[optB88-vdW//rev-vdW-DF2] Rh–acac bond cleavage on Rh(111) (Rh(acac)(CO)* → Rh(CO)* + acac*), acac: acetylacetonate (remark: this method puts whole depositions too far uphill): reaction energy relative to isolated adsorbed species, without coadsorbate interactions = 0.56 eV
[HSE06-D3(BJ)//r2SCAN+rVV10] amorphous HfO2 with 6.7 OH per nm², reaction Hf(NEtMe)4 → HfC12H32N4(H)* (in which the surface's O-H bond parts, with what it took from the surface in brackets; Hf(NEtMe)4 = tetrakis(ethylmethylamido)hafnium) at a full inhibitor layer of butylphosphonic acid (bound by BuPO3H2 + OH* → PC4H10O3* + H2O; 3.3 per nm²), less one molecule per cell,, 1.19 nm² cell (remark: not checked against measurements; one patch of a glass that a learned potential made): ΔEr for forming the adsorbed products from the non-interacting reactants = -1.91 eV
[RPBE//rev-vdW-DF2] *CH3CH2O → *CH3CHO + *H over Ir(111) (remark: not checked against measurements): reaction energy relative to isolated adsorbed species, without coadsorbate interactions = -0.20 eV
[optB88-vdW//rev-vdW-DF2] surface reaction CH3CH2NHCH3_ads → CH3NHCH2CH2_ads + H_ads on NiSi(111), Ni/Si termination (remark: not checked against measurements): reaction energy relative to isolated adsorbed species, without coadsorbate interactions = -0.49 eV